compound & space group & method & calculated band gap [eV] \\
\hline
ordered Ba$_{0.2}$Sr$_{0.8}$O & R$\bar{3}$m, #166 & r²SCANh & 4.02 \\
BaCu$_{2}$O$_{2}$ & I4$_{1}$/amd, #141 & DD-RSH-CAM with spin-orbit coupling & 3.49 \\